Calculated properties

## Si(100)-(2×1), with one H on each dimer atom, reaction Si-H* + AlMe3 → Si-AlMe2* + CH4 (ligand exchange on a hydrogen-ended surface), 1.18 nm² cell
transition-state theory on r²SCAN+rVV10 results
remark: not checked against measurements
lg(k/s⁻¹), adsorbed state → TS, at 300 °C: 4.4
lg(k/s⁻¹), adsorbed state → TS, at 400 °C: 5.6

## otherwise H-passivated Si(001)-2×1 surface with Ge as the topmost atomic layer, reaction PHC(CH3)3* → PH2* + CH2C(CH3)2(g) (β-hydride elimination; the group's β H atom goes to the P atom that bore the alkyl) at the two atoms of one dimer (Ge-PHC(CH3)3 and Ge-H), 2.36 nm² simulation cell
transition-state theory on ωB97M-V//r²SCAN+rVV10 with a CCSD(T) cluster correction results
remark: not checked against measurements; a lower path may exist
decadic logarithm of the kinetic constant for passing over the barrier, k in s⁻¹, at 400 °C: -7.9
decadic logarithm of the kinetic constant for passing over the barrier, k in s⁻¹, at 600 °C: -2.8
decadic logarithm of the kinetic constant for passing over the barrier, k in s⁻¹, at 800 °C: 0.5
decadic logarithm of the kinetic constant for passing over the barrier, k in s⁻¹, at 1000 °C: 2.7

## low-cristobalite SiO₂(101) with 4.9 single silanol groups per square nanometre, reaction O-H* + Si(OEt)4 → O-Si(OEt)3* + EtOH (first ligand exchange), 1.63 nm² simulation cell
transition-state theory on HSE06-D3(BJ)//r²SCAN+rVV10 results
remark: r2SCAN+rVV10 missed its lab check on barriers
lg(k/s⁻¹), adsorbed state → TS, at 100 °C: -4.8
lg(k/s⁻¹), adsorbed state → TS, at 200 °C: -1.2
lg(k/s⁻¹), adsorbed state → TS, at 300 °C: 1.2
lg(k/s⁻¹), adsorbed state → TS, at 400 °C: 2.8